Calculated properties

B2 TiRu (space group Pm-3m), -4.5% strain along the [111] axis, no transverse cell relaxation
functional: DFT-PBEsol
density of states within about 0.2 eV of the Fermi level: 0.252 states/eV per atom
mean Fermi velocity: 7.668 10⁵ m/s
energy relative to the unstrained cell: 35.69 meV/atom
uniaxial stress, positive in tension: -19.15 GPa

Y5RuAl4 (space group P4/mmm), fixed Sc5RuAl4 cell
functional: DFT-PBEsol
density of states within about 0.2 eV of the Fermi level: 0.276 states/eV per atom

Cu3Au-type VPt3
functional: DFT-r2SCAN
density of states within about 0.2 eV of the Fermi level: 0.934 states/eV per atom
mean Fermi velocity: 2.953 10⁵ m/s
spin polarisation near the Fermi level: 61.43 %
largest spin moment on one atom: 1.736 μB
observed: VPt3 (phase not stated): ordered moment 1 μB (for V, 1.7 K, atomically ordered)

Mo3Rh (space group Pm-3n), fixed Nb3Rh cell
functional: DFT-r2SCAN
density of states within about 0.2 eV of the Fermi level: 1.419 states/eV per atom

Ru2Si (space group Fm-3m)
functional: DFT-r2SCAN
density of states within about 0.2 eV of the Fermi level: 1.047 states/eV per atom
mean Fermi velocity: 5.123 10⁵ m/s

CdSnSeTe (space group R3m), on the lattice of CdZnSeTe
functional: WC
remark: doubtful: a control may not isolate what it is meant to, or may not be quite as described
density of states within about 0.2 eV of the Fermi level: 0.566 states/eV per atom
mean Fermi velocity: 5.014 10⁵ m/s

GaAl3N3As (space group P3m1), -2.4% biaxial strain in the (0001) plane
functional: DFT-r2SCAN
density of states within about 0.2 eV of the Fermi level: 0.164 states/eV per atom

V3Pd2 (space group I4/mmm)
functional: WC
density of states within about 0.2 eV of the Fermi level: 0.930 states/eV per atom

Mg2Rh (space group I4/mcm)
functional: DFT-HSE06
density of states within about 0.2 eV of the Fermi level: 0.272 states/eV per atom

Ti3Mn2Fe (space group P4/mmm), biaxial ε_∥ = -1.5%, (001) plane
functional: LDA (VWN)
density of states within about 0.2 eV of the Fermi level: 0.870 states/eV per atom
largest spin moment on one atom: 0.000 μB

LaAuGa6 (space group P4/mmm), biaxially strained by +2% in the (100) plane, cell otherwise fixed
functional: r2SCAN-L
density of states within about 0.2 eV of the Fermi level: 0.286 states/eV per atom
energy relative to the unstrained cell: 6.215 meV/atom
mean in-plane stress, positive in tension: 2.946 GPa

BaPt3 (space group R-3m), [11-20] axis strained uniaxially by -3%
functional: DFT-r2SCAN
density of states within about 0.2 eV of the Fermi level: 0.529 states/eV per atom
mean Fermi velocity: 5.880 10⁵ m/s
energy relative to the unstrained cell: 15.70 meV/atom
uniaxial stress, positive in tension: -6.939 GPa

Hf4RhIn (space group P4/mmm)
functional: r2SCAN+rVV10
density of states within about 0.2 eV of the Fermi level: 0.602 states/eV per atom

RhSn2 (space group Fm-3m)
functional: MS-B86bl
density of states within about 0.2 eV of the Fermi level: 0.376 states/eV per atom
mean Fermi velocity: 8.638 10⁵ m/s

TaSb2 (tantalum diantimonide) (space group I4/mmm)
functional: MS1
density of states within about 0.2 eV of the Fermi level: 0.504 states/eV per atom

NiP (nickel monophosphide) (space group Cmcm)
functional: AM05
remark: doubtful: the average over energy may be far from the value at the Fermi level itself, and can even change the other way
density of states within about 0.2 eV of the Fermi level: 0.431 states/eV per atom

LaY2Cd (space group P4/mmm)
functional: DFT (LDA)
density of states within about 0.2 eV of the Fermi level: 1.282 states/eV per atom
mean Fermi velocity: 2.597 10⁵ m/s

Hf4N2AsSb (space group P-6m2)
functional: DFT-PBEsol
density of states within about 0.2 eV of the Fermi level: 0.349 states/eV per atom
shear modulus (Hill average): 82.59 GPa
Young's modulus (Hill average): 214.9 GPa
elastic constant C11: 242.7 GPa
elastic constant C12: 137.1 GPa
elastic constant C13: 142.7 GPa

MoPAs (space group Cmc2_1)
functional: DFT-HSE06
density of states within about 0.2 eV of the Fermi level: 0.109 states/eV per atom
shear modulus (Hill average): 133.6 GPa
Young's modulus (Hill average): 321.6 GPa
Poisson's ratio (Hill average): 0.203
longitudinal speed of sound in a polycrystal: 7.047 km/s
transverse speed of sound in a polycrystal: 4.300 km/s

Ta3V3CN2 (space group P3m1)
functional: DFT-PBEsol
density of states within about 0.2 eV of the Fermi level: 0.499 states/eV per atom
shear modulus (Hill average): 137.4 GPa
Young's modulus (Hill average): 350.6 GPa
elastic constant C11: 483.2 GPa
elastic constant C12: 140.1 GPa
elastic constant C13: 159.5 GPa

LiO8 (space group Cm), +1.5% shear deformation between [010] and [100]
functional: AM05
density of states within about 0.2 eV of the Fermi level: 0.291 states/eV per atom

ZrCu2In (space group Fm-3m), under 8 GPa
functional: TPSS
density of states within about 0.2 eV of the Fermi level: 0.313 states/eV per atom
mean Fermi velocity: 7.142 10⁵ m/s

NiAs-type SnCu (space group P6_3/mmc), biaxial ε_∥ = +2.4%, (10-10) plane
functional: DFT-HSE06
remark: doubtful: the k-mesh, or the interpolation on it, may be too coarse
density of states within about 0.2 eV of the Fermi level: 0.290 states/eV per atom
mean Fermi velocity: 12.66 10⁵ m/s

RuAu3 (space group Pm-3m), fixed RuPt3 cell
functional: HISS+SOC
density of states within about 0.2 eV of the Fermi level: 0.801 states/eV per atom
mean Fermi velocity: 3.531 10⁵ m/s